hydroxylated wurtzite ZnO(0001) surface with 5.6 OH per nm² in bridge sites, surface O atom (bonded to H and Zn, and to Zn of the adsorbate; 0.7 Å above the adsorbate-free surface's top heavy atom) beside the adsorbed product of the step O-ZnEt* + OH → O-Zn(OH)* + Et (earlier: ZnEt2 binds at O-H and loses Et as C2H6), coverage 0.92 per nm² | r²SCAN+rVV10 (remark: the slab has an unscreened polarization field; the product may have lower forms) | oxygen–hydrogen bond length 0.96 Å | oxygen–zinc bond length 2.04 Å | O–Zn bond length to the adsorbate 1.92 Å
F- and NH-terminated amorphous Si₃N₄ (4.3 and 4.3 per nm², respectively), O atom (bonded to H and C, and to Si of the surface; donating an H bond to N) of intact adsorbed EtOH, coverage 0.86 per nm² | r²SCAN+rVV10 (remark: one small patch, and a learned potential made the glass; the surface is metastable, as it has a lower form) | oxygen–hydrogen bond length 0.99 Å | oxygen–carbon bond length 1.46 Å | distance from adsorbate O to the bonded surface Si atom 1.99 Å | H···N distance of the donated hydrogen bond 1.84 Å | vertical offset Δz from the highest non-H atom of the pre-adsorption surface 0.0 Å
amorphous InGaZnO4 with 6.9 OH per nm², surface O atom (bonded to H and In; accepting an H bond from O, donating an H bond to O; level with the adsorbate-free surface's top heavy atom) beside the adsorbed product of the step O-Si(OEt)3* + H2O → O-Si(OH)(OEt)2* + EtOH (earlier: Si(OEt)4 binds at O-H and loses OEt as EtOH), coverage 0.86 per nm² | r²SCAN+rVV10 (remark: one small patch, and a learned potential made the glass; the surface is metastable, as it has a lower form; the product may have lower forms) | oxygen–hydrogen bond length 0.97 Å | oxygen–indium bond length 2.06 Å | H···O distance of the donated hydrogen bond 2.13 Å | acceptor···H separation in the H bond accepted from O–H 1.68 Å
(001)-oriented anatase TiO₂ after surface hydroxylation (4.7 × 10¹⁴ terminal OH groups/cm²), surface O atom (bonded to H and Ti, and to Ti of the adsorbate; 0.3 Å above the adsorbate-free surface's top heavy atom) beside the adsorbed product of the step O-H* + TiBr4 → O-TiBr3* + HBr, coverage 0.78 per nm² | r²SCAN+rVV10 (remark: the real surface's full reconstruction is left out; the product may have lower forms) | oxygen–hydrogen bond length 0.97 Å | oxygen–titanium bond length 1.93 Å | O–Ti bond length to the adsorbate 2.09 Å